diamond cubic Si (Fd-3m), Tc on Si's site, charge 0, spin 1/2, about D2d symmetry, nucleus: Si with 4 Si at 2.35 to 2.36 Å, 3.87 Å from the atom with the most spin, mean of 8 alike | HSE06 (remark: the isotropic part lacks core polarization) | smallest-magnitude principal value of the ²⁹Si hyperfine tensor -2.09 MHz | ²⁹Si hyperfine parameter A2 (principal values ordered by magnitude) -2.23 MHz | ²⁹Si A-tensor eigenvalue of greatest magnitude -3.84 MHz